We ran r²SCAN on Ag1 Cu5 Pd6 (space group Cmmm, no. 65) and found that its real part of the dielectric constant at a wavelength of 633 nm is -9.1 and its imaginary part of the dielectric function at 633 nm is 16.
When Cs1 Ir1 K2 O4 (space group I4/mmm, no. 139) is calculated with HSE, the magnitude of the largest Ir magnetic moment within atomic spheres is 0.69 μ_B and the magnitude of the largest O magnetic moment within atomic spheres is 0.22 μ_B.
We ran r²SCAN on Ba3Cr2MoO9 (space group P63/mmc) and found that its site-averaged Cr spin moment (incl. induced contributions) is 2.85 μ_B.
When Ce1 N2 Zn1 (space group R-3m, no. 166) is calculated with r²SCAN, the Ce 5d orbital occupancy per atom is 1.6, the Ce 5d-band center vs. VBM (occupied states) is -2.26 eV, the Ce 4f orbital occupancy per atom is 0.9, the Ce 4f-band center vs. VBM (occupied states) is -0.81 eV, the Zn 3d orbital occupancy per atom is 9.9 and the Zn 3d-band center vs. VBM (occupied states) is -6.52 eV.
We ran r2SCAN+rVV10 on Te3 Ti2 (space group P-31c, no. 163) and found that its principal component of the electric field gradient at the tellurium site is 2.95 ×10²¹ V/m² and its asymmetry parameter of the electric field gradient at Te is 0.66.
When MgAu3 (space group Cmcm) is calculated with r²SCAN, the imaginary part of the interband dielectric function at 3 eV is 6.5 and the imaginary part of the interband dielectric function at 5 eV is 4.4.
When Hf1 In1 Rh4 Zn2 (space group P4/mmm, no. 123) is calculated with r²SCAN, the imaginary part of the interband dielectric function at 3 eV is 15 and the imaginary part of the interband dielectric function at 5 eV is 9.2.
We ran r²SCAN on C1 Fe1 Ni2 Zn1 (space group P4/mmm, no. 123) and found that its mean atoms-in-molecules (AIM) charge on Fe is 0.57 e, its mean atoms-in-molecules (AIM) charge on Ni is 0.18 e, its mean atoms-in-molecules (AIM) charge on Zn is 0.25 e and its mean atoms-in-molecules (AIM) charge on C is -1.19 e.
We ran r²SCAN on Sr2GaTcO6 (space group Fm-3m) and found that its calculated energy gap for the semiconducting spin direction is 2.49 eV.
We ran r²SCAN on C-type InP3O9 (space group Cc, no. 9) and found that its calculated bandgap energy is 5.45 eV. When InP3O9 (phase not stated) is measured, the band gap is 5.6 eV.
When Be1 O6 Si2 Zn1 (space group Ibam, no. 72) is calculated with r²SCAN, the electron effective mass m* is 0.53 mₑ.
When Pu1 S1 (space group R-3m, no. 166) is calculated with r²SCAN, the N_6d(EF) of Pu in states/(eV·Pu atom) is 0.058, the N_5f(EF) of Pu in states/(eV·Pu atom) is 0.80 and the N_3p(EF) of S in states/(eV·S atom) is 0.035.